Simulation summary

AgAuSb (F-43m) by r2SCAN → density of states at the Fermi level with spin-orbit coupling 0.34 per eV per atom
Al1 Pt5 Zr1 (P4/mmm) by r2SCAN → density of states at the Fermi level with spin-orbit coupling 0.31 per eV per atom, cohesive energy with SOC 5.96 eV per atom
Na2PbOsO6 (C2/m) by r2SCAN → density of states at the Fermi level with spin-orbit coupling 0.006 per eV per atom
Sr2Pt2In3 (C2/m) by r2SCAN → density of states at the Fermi level with spin-orbit coupling 0.39 per eV per atom
Au6 Ga1 Zn8 (R-3) by r2SCAN → density of states at the Fermi level with spin-orbit coupling 0.26 per eV per atom
Ag2 Au3 Mg1 (Cmmm) by r2SCAN → density of states at the Fermi level with spin-orbit coupling 0.28 per eV per atom
Cu2 Pd2 Pt1 (Cmmm) by r2SCAN → density of states at the Fermi level with spin-orbit coupling 0.78 per eV per atom
Hf1 Nb1 O1 Zr2 (P4/mmm) by r2SCAN → density of states at the Fermi level with spin-orbit coupling 0.55 per eV per atom, cohesive energy with SOC 6.39 eV per atom